Computed values

HISS gives a missing zirconium atom (V$_\text{Zr}$) in ZrSiO$_4$ (zirconium(IV) silicate) (space group I4$_1$/amd, no. 141) (net spin moment: 1 μB for charge -3, 0 μB for charge -4) (remark: one charge is never the lowest (negative U); such values missed their lab check) a Franck–Condon relaxation energy in charge state -3 after a vertical transition from charge state -4 of 1.49 eV, a S (q = -3, from the q = -4 geometry) of 29, an effective phonon frequency ħΩ for charge state -3 in the -3/-4 configuration coordinate diagram of 46 meV, a Franck–Condon relaxation energy in charge state -4 after a vertical transition from charge state -3 of 1.71 eV, a S (q = -4, from the q = -3 geometry) of 29 and an effective phonon frequency ħΩ for charge state -4 in the -3/-4 configuration coordinate diagram of 55 meV.

DFT (r2SCAN) gives the hydrogen–indium complex (H$_\text{i}$–In$_\text{Zn}$) in ZnO (zinc monoxide) (total magnetization (μB): 1 for q = +1, 0 for q = 0, metastable minimum for q = 0) (remark: one charge is never the lowest (negative U); the pair isn't bound at some charges; one charge would lose its carrier to a band; from an extrapolated curve; such values missed their lab check) a Franck–Condon relaxation energy in charge state 0 after a vertical transition from charge state +1 of 0.49 eV and a S (q = 0, from the q = +1 geometry) of 18.

hybrid DFT (HSE06) gives the hydrogen–indium complex (H$_\text{i}$–In$_\text{Hf}$) in monoclinic hafnium(IV) oxide (space group P2$_1$/c, no. 14) (net spin moment: 1 μB for charge +1, 0 μB for charge 0) (remark: from an extrapolated curve; such values missed their lab check) a Franck–Condon relaxation energy in charge state +1 after a vertical transition from charge state 0 of 1.17 eV and a S (q = +1, from the q = 0 geometry) of 35.

HISS gives Au on Si's site next to interstitial O in diamond cubic Si (space group Fd-3m) (net spin 1 μB at charge 0 and 0 μB at charge -1) (remark: such values missed their lab check) a Franck–Condon relaxation energy in charge state 0 after a vertical transition from charge state -1 of 0.15 eV, a S (q = 0, from the q = -1 geometry) of 7.3, an effective phonon frequency ħΩ for charge state 0 in the 0/-1 configuration coordinate diagram of 20 meV, a Franck–Condon relaxation energy in charge state -1 after a vertical transition from charge state 0 of 0.14 eV, a S (q = -1, from the q = 0 geometry) of 7.1 and an effective phonon frequency ħΩ for charge state -1 in the 0/-1 configuration coordinate diagram of 19 meV.

hybrid DFT (HSE06) predicts that O on N's site next to interstitial H in β-Si3N4 (space group P63/m) (on the N site with 3 Si neighbours at a mean 1.74 Å, net spin 1 μB at charge -1 and 0 μB at charge -2, in a metastable form at charge -1) (remark: one charge is never the lowest (negative U); it has rearranged away from the named sites; the pair isn't bound at some charges; such values missed their lab check) has a Franck–Condon relaxation energy in charge state -1 after a vertical transition from charge state -2 of 1.79 eV and a Franck–Condon relaxation energy in charge state -2 after a vertical transition from charge state -1 of 2.02 eV.

DFT (r2SCAN) gives antisite nitrogen on the boron sublattice (N$_\text{B}$) in BN (boron nitride) (space group F$\bar{4}$3m, no. 216) (net spin moment: 1 μB for charge +1, 0 μB for charge 0) (remark: such values missed their lab check) a Franck–Condon relaxation energy in charge state +1 after a vertical transition from charge state 0 of 0.94 eV, a S (q = +1, from the q = 0 geometry) of 9.7, an effective phonon frequency ħΩ for charge state +1 in the +1/0 configuration coordinate diagram of 90 meV, a Franck–Condon relaxation energy in charge state 0 after a vertical transition from charge state +1 of 0.89 eV, a S (q = 0, from the q = +1 geometry) of 11 and an effective phonon frequency ħΩ for charge state 0 in the +1/0 configuration coordinate diagram of 77 meV.

DFT (r2SCAN) predicts that nickel at an interstitial site (Ni$_\text{i}$) in α-aluminum(III) oxide (space group R$\bar{3}$c, no. 167) (net spin moment: 0 μB for charge 0, 1 μB for charge -1) (remark: one charge is never the lowest (negative U); from an extrapolated curve; such values missed their lab check) has a Franck–Condon relaxation energy in charge state -1 after a vertical transition from charge state 0 of 1.63 eV and a S (q = -1, from the q = 0 geometry) of 37.

DD-RSH-CAM gives gallium-site rhenium (Re$_\text{Ga}$) in GaSb (gallium(III) antimonide) (remark: an unsure finite-size correction; unreliable, as a larger cell changes the relaxation energy greatly) a lattice relaxation energy for hole capture by the -1 charge state of 0.22 eV and a ⟨ħω⟩ (h⁺ capture, initial q = -1) of 16 meV.

DD-r²SCAN gives Li on Zn's site next to interstitial F in InGaZnO4 (space group P2/m) (with its cations ordered, net spin 3 μB at charge +1 and 2 μB at charge 0, in a metastable form at charge 0) (remark: the same atoms are lower as another defect; from an extrapolated curve; such values missed their lab check) a Franck–Condon relaxation energy in charge state +1 after a vertical transition from charge state 0 of 1.05 eV and a S (q = +1, from the q = 0 geometry) of 37.

DFT (r2SCAN) predicts that zirconium-site nickel (Ni$_\text{Zr}$) in monoclinic zirconium(IV) oxide (space group P2$_1$/c, no. 14) (net spin moment: 2 μB for charge -2, 1 μB for charge -3) (remark: one charge would lose its carrier to a band; from an extrapolated curve; such values missed their lab check) has a Franck–Condon relaxation energy in charge state -3 after a vertical transition from charge state -2 of 1.31 eV.

DFT (r2SCAN) predicts that gallium-site copper (Cu$_\text{Ga}$) in GaAs (gallium monoarsenide) (net spin moment: 1 μB for charge -1, 0 μB for charge -2) (remark: such values missed their lab check) has a Franck–Condon relaxation energy in charge state -1 after a vertical transition from charge state -2 of 0.07 eV, a S (q = -1, from the q = -2 geometry) of 4.3, an effective phonon frequency ħΩ for charge state -1 in the -1/-2 configuration coordinate diagram of 14 meV, a Franck–Condon relaxation energy in charge state -2 after a vertical transition from charge state -1 of 0.07 eV, a S (q = -2, from the q = -1 geometry) of 4.4 and an effective phonon frequency ħΩ for charge state -2 in the -1/-2 configuration coordinate diagram of 15 meV.

DD-r²SCAN predicts that titanium-site ruthenium (Ru$_\text{Ti}$) in antiferrodistortive strontium titanium trioxide (net spin moment: 1 μB for charge -1, 0 μB for charge -2) (remark: depends on the cell's size; may include a distortion of the host itself; such values missed their lab check) has a Franck–Condon relaxation energy in charge state -1 after a vertical transition from charge state -2 of 0.64 eV, a S (q = -1, from the q = -2 geometry) of 12, an effective phonon frequency ħΩ for charge state -1 in the -1/-2 configuration coordinate diagram of 38 meV, a Franck–Condon relaxation energy in charge state -2 after a vertical transition from charge state -1 of 0.63 eV, a S (q = -2, from the q = -1 geometry) of 12 and an effective phonon frequency ħΩ for charge state -2 in the -1/-2 configuration coordinate diagram of 38 meV.

DD-r²SCAN gives Te on O's site in bixbyite In2O3 (space group Ia-3) (net spin 0 μB at charge +2 and 1 μB at charge +1) (remark: one charge is never the lowest (negative U); such values missed their lab check) a Franck–Condon relaxation energy in charge state +2 after a vertical transition from charge state +1 of 1.33 eV, a S (q = +2, from the q = +1 geometry) of 40, an effective phonon frequency ħΩ for charge state +2 in the +2/+1 configuration coordinate diagram of 30 meV and an effective phonon frequency ħΩ for charge state +1 in the +2/+1 configuration coordinate diagram of 23 meV.

hybrid DFT (HSE06) gives the vacancy–germanium complex (V$_\text{O}$–Ge$_\text{Si}$) in low quartz (silicon(IV) oxide) (net spin moment: 1 μB for charge -1, 0 μB for charge -2) (remark: the same atoms are lower as another defect; such values missed their lab check) a Franck–Condon relaxation energy in charge state -1 after a vertical transition from charge state -2 of 1.44 eV, a S (q = -1, from the q = -2 geometry) of 51, an effective phonon frequency ħΩ for charge state -1 in the -1/-2 configuration coordinate diagram of 23 meV, a Franck–Condon relaxation energy in charge state -2 after a vertical transition from charge state -1 of 1.48 eV, a S (q = -2, from the q = -1 geometry) of 48 and an effective phonon frequency ħΩ for charge state -2 in the -1/-2 configuration coordinate diagram of 25 meV.

hybrid DFT (HSE06) gives the carbon self-interstitial (C$_\text{i}$) in diamond (carbon) (net spin moment: 0 μB for charge 0, 1 μB for charge -1) (remark: the spin is unsure; may be a broken-symmetry spin state; such values missed their lab check) a Franck–Condon relaxation energy in charge state 0 after a vertical transition from charge state -1 of 0.10 eV, a S (q = 0, from the q = -1 geometry) of 1.5, an effective phonon frequency ħΩ for charge state 0 in the 0/-1 configuration coordinate diagram of 64 meV, a Franck–Condon relaxation energy in charge state -1 after a vertical transition from charge state 0 of 0.07 eV, a S (q = -1, from the q = 0 geometry) of 0.95 and an effective phonon frequency ħΩ for charge state -1 in the 0/-1 configuration coordinate diagram of 76 meV.

HISS predicts that Ru on Ti's site in rutile TiO2 (space group P42/mnm) (net spin 1 μB at charge -1 and 0 μB at charge -2) (remark: depends on the cell's size; such values missed their lab check) has a Franck–Condon relaxation energy in charge state -1 after a vertical transition from charge state -2 of 0.67 eV, a S (q = -1, from the q = -2 geometry) of 10, an effective phonon frequency ħΩ for charge state -1 in the -1/-2 configuration coordinate diagram of 57 meV, a Franck–Condon relaxation energy in charge state -2 after a vertical transition from charge state -1 of 0.63 eV, a S (q = -2, from the q = -1 geometry) of 9.5 and an effective phonon frequency ħΩ for charge state -2 in the -1/-2 configuration coordinate diagram of 55 meV.

HISS gives Be on Si's site next to Cl on C's site in 4H-SiC (space group P63mc) (on the hexagonal site of C and the quasi-cubic site of Si, net spin 1 μB at charge 0 and 0 μB at charge -1) (remark: depends on the cell's size; such values missed their lab check) a Franck–Condon relaxation energy in charge state 0 after a vertical transition from charge state -1 of 0.63 eV, a S (q = 0, from the q = -1 geometry) of 9.6, an effective phonon frequency ħΩ for charge state 0 in the 0/-1 configuration coordinate diagram of 62 meV, a Franck–Condon relaxation energy in charge state -1 after a vertical transition from charge state 0 of 0.49 eV, a S (q = -1, from the q = 0 geometry) of 7.1 and an effective phonon frequency ħΩ for charge state -1 in the 0/-1 configuration coordinate diagram of 63 meV.

HISS predicts that the vacancy–nitrogen complex (V$_\text{O}$–N$_\text{O}$) in monoclinic gallium sesquioxide (O sites with 4 Ga ligands, mean bond length 2.01 Å, and 3 Ga ligands, mean bond length 1.87 Å, net spin moment 0 μB when the charge is +3 and 1 μB when it is +2) (remark: a lower electronic state was found; the pair isn't bound at some charges; such values missed their lab check) has a Franck–Condon relaxation energy in charge state +3 after a vertical transition from charge state +2 of 2.72 eV, a S (q = +3, from the q = +2 geometry) of 35, an effective phonon frequency ħΩ for charge state +3 in the +3/+2 configuration coordinate diagram of 78 meV and an effective phonon frequency ħΩ for charge state +2 in the +3/+2 configuration coordinate diagram of 35 meV.

DFT (r2SCAN) predicts that hafnium-site nickel (Ni$_\text{Hf}$) in zircon-type hafnium(IV) silicate (net spin moment: 2 μB for charge -2, 1 μB for charge -3) (remark: such values missed their lab check) has a Franck–Condon relaxation energy in charge state -2 after a vertical transition from charge state -3 of 0.92 eV, a S (q = -2, from the q = -3 geometry) of 21, an effective phonon frequency ħΩ for charge state -2 in the -2/-3 configuration coordinate diagram of 35 meV and an effective phonon frequency ħΩ for charge state -3 in the -2/-3 configuration coordinate diagram of 22 meV.

hybrid DFT (HSE06) predicts that Au on Al's site in wurtzite AlN (space group P63mc) (net spin 2 μB at charge +2 and 3 μB at charge +1) (remark: such values missed their lab check) has a Franck–Condon relaxation energy in charge state +2 after a vertical transition from charge state +1 of 0.56 eV, a S (q = +2, from the q = +1 geometry) of 24, an effective phonon frequency ħΩ for charge state +2 in the +2/+1 configuration coordinate diagram of 16 meV, a Franck–Condon relaxation energy in charge state +1 after a vertical transition from charge state +2 of 0.87 eV, a S (q = +1, from the q = +2 geometry) of 33 and an effective phonon frequency ħΩ for charge state +1 in the +2/+1 configuration coordinate diagram of 22 meV.

DFT (r2SCAN) gives oxygen-site carbon (C$_\text{O}$) in hexagonal lanthanum sesquioxide (space group P$\bar{3}$m1, no. 164) (total magnetization (μB): 1 for q = +1, 2 for q = 0, metastable minimum for q = 0) (remark: one charge is never the lowest (negative U); from an extrapolated curve; such values missed their lab check) a Franck–Condon relaxation energy in charge state 0 after a vertical transition from charge state +1 of 0.95 eV and a S (q = 0, from the q = +1 geometry) of 39.

hybrid DFT (HSE06) gives tantalum at an interstitial site (Ta$_\text{i}$) in GaN (gallium mononitride) (total magnetization (μB): 1 for q = +4, 0 for q = +3, metastable minimum for q = +3) (remark: the same atoms are lower as another defect; such values missed their lab check) a Franck–Condon relaxation energy in charge state +4 after a vertical transition from charge state +3 of 1.60 eV, a S (q = +4, from the q = +3 geometry) of 70, an effective phonon frequency ħΩ for charge state +4 in the +4/+3 configuration coordinate diagram of 21 meV, a Franck–Condon relaxation energy in charge state +3 after a vertical transition from charge state +4 of 0.97 eV, a S (q = +3, from the q = +4 geometry) of 53 and an effective phonon frequency ħΩ for charge state +3 in the +4/+3 configuration coordinate diagram of 16 meV.

hybrid DFT (HSE06) predicts that gallium-site tantalum (Ta$_\text{Ga}$) in CuAu-I ordered In$_{0.5}$Ga$_{0.5}$As (net spin moment: 0 μB for charge +2, 1 μB for charge +1) (remark: such values missed their lab check) has a Franck–Condon relaxation energy in charge state +2 after a vertical transition from charge state +1 of 0.13 eV, a S (q = +2, from the q = +1 geometry) of 6.0, an effective phonon frequency ħΩ for charge state +2 in the +2/+1 configuration coordinate diagram of 20 meV, a Franck–Condon relaxation energy in charge state +1 after a vertical transition from charge state +2 of 0.13 eV, a S (q = +1, from the q = +2 geometry) of 5.8 and an effective phonon frequency ħΩ for charge state +1 in the +2/+1 configuration coordinate diagram of 21 meV.

DD-r²SCAN predicts that cadmium-site rhenium (Re$_\text{Cd}$) in CdTe (cadmium(II) telluride) (total magnetization (μB): 4 for q = +1, 5 for q = 0, metastable minimum for q = +1) (remark: such values missed their lab check) has a Franck–Condon relaxation energy in charge state +1 after a vertical transition from charge state 0 of 0.30 eV, a S (q = +1, from the q = 0 geometry) of 38, an effective phonon frequency ħΩ for charge state +1 in the +1/0 configuration coordinate diagram of 7 meV, a Franck–Condon relaxation energy in charge state 0 after a vertical transition from charge state +1 of 0.34 eV, a S (q = 0, from the q = +1 geometry) of 43 and an effective phonon frequency ħΩ for charge state 0 in the +1/0 configuration coordinate diagram of 7 meV.

r²SCAN with HSE06 band edges gives palladium at an interstitial site (Pd$_\text{i}$) in zinc-blende boron monophosphide (remark: a lower state may be missing; unreliable, as a larger cell changes the relaxation energy greatly) a Franck-Condon shift d$_{FC}$ for capture of an electron by a center of charge +1 of 0.42 eV and a ⟨ħω⟩ (e⁻ capture, initial q = +1) of 41 meV.

HISS gives a missing sulfur atom (V$_\text{S}$) in zinc-blende ZnS (space group F$\bar{4}$3m, no. 216) (net spin moment: 0 μB for charge +2, 1 μB for charge +1) (remark: one charge is never the lowest (negative U); such values missed their lab check) a Franck–Condon relaxation energy in charge state +2 after a vertical transition from charge state +1 of 1.09 eV, a S (q = +2, from the q = +1 geometry) of 80, an effective phonon frequency ħΩ for charge state +2 in the +2/+1 configuration coordinate diagram of 13 meV, a Franck–Condon relaxation energy in charge state +1 after a vertical transition from charge state +2 of 0.92 eV, a S (q = +1, from the q = +2 geometry) of 66 and an effective phonon frequency ħΩ for charge state +1 in the +2/+1 configuration coordinate diagram of 13 meV.

DD-r²SCAN gives the tin–nitrogen complex (Sn$_\text{Ge}$–N$_\text{Ge}$) in Ge (germanium) (net spin moment: 1 μB for charge 0, 0 μB for charge -1) (remark: such values missed their lab check) a Franck–Condon relaxation energy in charge state -1 after a vertical transition from charge state 0 of 0.12 eV.

HISS gives nitrogen at an interstitial site (N$_\text{i}$) in ordered Hf$_{0.5}$Zr$_{0.5}$O$_2$ (space group Pc, no. 7) (total magnetization (μB): 0 for q = +5, 1 for q = +4, metastable minimum for q = +4) (remark: one charge is never the lowest (negative U); an unsure charge correction; a lower structure may be missing; such values missed their lab check) a Franck–Condon relaxation energy in charge state +5 after a vertical transition from charge state +4 of 2.04 eV and a Franck–Condon relaxation energy in charge state +4 after a vertical transition from charge state +5 of 4.41 eV.

DFT (r2SCAN) predicts that germanium-site magnesium (Mg$_\text{Ge}$) in alpha-quartz germanium(IV) oxide (total magnetization (μB): 0 for q = 0, 1 for q = -1, metastable minimum for q = 0) (remark: it has rearranged away from the named sites; a lower electronic state was found; from an extrapolated curve; such values missed their lab check) has a Franck–Condon relaxation energy in charge state -1 after a vertical transition from charge state 0 of 4.11 eV.

DD-r²SCAN gives zinc-site silver (Ag$_\text{Zn}$) in ZnSe (zinc monoselenide) (net spin moment: 1 μB for charge 0, 0 μB for charge -1) (remark: such values missed their lab check) a Franck–Condon relaxation energy in charge state 0 after a vertical transition from charge state -1 of 0.15 eV, a S (q = 0, from the q = -1 geometry) of 9.0, an effective phonon frequency ħΩ for charge state 0 in the 0/-1 configuration coordinate diagram of 13 meV, a Franck–Condon relaxation energy in charge state -1 after a vertical transition from charge state 0 of 0.18 eV, a S (q = -1, from the q = 0 geometry) of 10 and an effective phonon frequency ħΩ for charge state -1 in the 0/-1 configuration coordinate diagram of 14 meV.

DFT (r2SCAN) predicts that magnesium-site platinum (Pt$_\text{Mg}$) in MgO (magnesium monoxide) (net spin moment: 0 μB for charge +2, 1 μB for charge +1) (remark: such values missed their lab check) has a Franck–Condon relaxation energy in charge state +2 after a vertical transition from charge state +1 of 1.57 eV, a S (q = +2, from the q = +1 geometry) of 22, an effective phonon frequency ħΩ for charge state +2 in the +2/+1 configuration coordinate diagram of 68 meV, a Franck–Condon relaxation energy in charge state +1 after a vertical transition from charge state +2 of 1.68 eV, a S (q = +1, from the q = +2 geometry) of 25 and an effective phonon frequency ħΩ for charge state +1 in the +2/+1 configuration coordinate diagram of 64 meV.

DD-RSH-CAM predicts that germanium-site cobalt (Co$_\text{Ge}$) in ordered Ge$_{0.25}$Si$_{0.75}$ (space group P$\bar{4}$m2, no. 115) (alloy with an ordered atomic arrangement) (remark: unreliable, as a larger cell changes the relaxation energy greatly; this method missed its lab check on levels) has a Franck-Condon shift d$_{FC}$ for capture of an electron by a center of charge 0 of 0.12 eV.